First-principles data

r²SCAN run on intact Si-Si bond near the interface of SiO₂ atop strain-relaxed Si₀.₅Ge₀.₅(001), 0.5 Å into the Si0.5Ge0.5 from interface 1, at a site bonded to 1 Ge + 1 O + 2 Si (remark: one site in one model; shallow levels aren't counted) finished: stable charge across the gap of Si0.5Ge0.5 = 0.00 e